Computed values

1. BaY2O4 (space group Fd-3m): r²SCAN volume 17.6 Å³ per atom
2. MnSc2S2Se2 (space group P1): GGA-PBEsol electron effective mass 2.66 electron masses
3. Y3RhGa3Si2 (space group P-62m): HSE lowest optical phonon at the zone centre (negative if imaginary) 129.3 cm⁻¹
4. LuCo4Au (space group F-43m): r²SCAN (remark: doubtful) density of states within about 0.2 eV of the Fermi level 0.934 states/eV per atom
5. NbPt (space group P4/mmm): LDA volume 15.5 Å³ per atom
6. MgNbPt2 (space group P4/mmm): PET-OMat-S (machine-learned potential) bulk modulus 158 GPa
7. CsAgC2 (space group P4/mmm): GGA-PBEsol lowest optical phonon at the zone centre (negative if imaginary) 29.78 cm⁻¹, mean electronic relative permittivity 3.318, long-wavelength refractive index (mean over directions) 1.821, birefringence (extraordinary less ordinary index) 0.452
8. InPO2S2 (space group P1): GGA-PBEsol hole mass (harmonic mean over directions) 1.192 m_e, shear modulus (Hill average) 10.56 GPa, Young's modulus (Hill average) 26.68 GPa, Poisson's ratio (Hill average) 0.264, longitudinal speed of sound in a polycrystal 3.217 km/s
9. Al2RuPd (space group Fm-3m): r²SCAN (remark: without LO-TO splitting) highest zone-center phonon 324 cm⁻¹
10. TiMo3CN3 (space group P3m1): r²SCAN volume 10.0 Å³ per atom
11. Gd3ScO (space group Pm-3m), at 6 GPa: r²SCAN (remark: not the ground state) magnetic moment 4.55 μB per atom
12. Ta2NbSi (space group Ama2), +0.5% biaxial strain in the (010) plane: HSE03+SOC volume 16.6 Å³ per atom
13. ordered CSi1.5Ge2.5 (space group R3m): r²SCAN density 4.448 g/cm³, mean distance to the nearest neighbour 2.162 Å, lattice constant a 3.664 Å, lattice constant c 45.42 Å, mean distance from the C site to its 4 nearest neighbours 2.149 Å
14. ordered Sb2Se1.5Te1.5 (space group Cm): HSE06+D3 volume 29.7 Å³ per atom
15. Au5Sn (space group C2/m): r²SCAN density 16.58 g/cm³, mean distance to the nearest neighbour 2.936 Å, lattice constant a 5.129 Å, lattice constant b 8.847 Å, lattice constant c 5.133 Å, β of the conventional cell 108.4 °; vs experiment: Au5Sn (ζ', R32): density = 16300 kg/m³, or 16.3 g/cm³
16. Hf2ZrGeO8 (space group I-4): GGA-PBEsol highest zone-centre vibration of the computed cell 740.2 cm⁻¹, energy of mixing from Zr3GeO8 and Hf3GeO8 in the I-42m structure -0.662 meV/atom